{"compound": "Hf3Ru4Zr", "space_group": "C2/m", "method": "BEEF-vdW", "remark": "doubtful: it includes the strain energy of another functional's geometry", "formation energy from the elements [eV/atom]": -0.78}
{"compound": "nickel digermanide", "space_group": "C2/m", "method": "DFT-PBEsol", "formation energy from the elements [eV/atom]": -0.18}